Task: estimate the LDA result for TaNbSe8 (P422).
Answer: DOS within ~0.4 eV of E$_{F}$ 0.276 states/eV per atom

Task: estimate the HISS result for intermetallic Hf$_{2}$Cr$_{3}$Ir (P6$_{3}$/mmc).
Answer: DOS within ~0.4 eV of E$_{F}$ 0.640 states/eV per atom

Task: estimate the PBEsol result for a neutral In vacancy in Y6In2NO (Fm-3m) (40-atom cell).
Answer: DOS within ~0.4 eV of E$_{F}$ 0.596 states/eV per atom

Task: estimate the r2SCAN-L result for intermetallic Mg$_{6}$RhIn$_{2}$ (P31m) (remark: doubtful).
Answer: DOS within ~0.4 eV of E$_{F}$ 0.378 states/eV per atom

Task: estimate the r2SCAN result for Ru substituting for Co in V2CoGa (P4/mmm) (1 in 8).
Answer: DOS within ~0.4 eV of E$_{F}$ 0.757 states/eV per atom, spin polarisation near the Fermi level 11.58 %, total spin magnetic moment of the cell 12.27 μ_B and largest on-site spin moment 1.606 μ_B

Q: What does HSE12 give for copper hafnium arsenide (Cu$_{2}$HfAs$_{2}$) (P$\bar{3}$m1)?
A: The DOS within ~0.4 eV of E$_{F}$ is 0.089 states/eV per atom.

Task: estimate the MS-PBEl result for the point defect Sc_{Nb} in NbVGe₂Sb₂ (No. 99) (sublattice concentration 1/4).
Answer: DOS within ~0.4 eV of E$_{F}$ 0.344 states/eV per atom

Task: estimate the optB88-vdW result for a neutral ruthenium antisite on the gallium site (5-fold site) in intermetallic LaRuNiGa$_{2}$ (P4/nmm) (30-site supercell).
Answer: DOS within ~0.4 eV of E$_{F}$ 0.733 states/eV per atom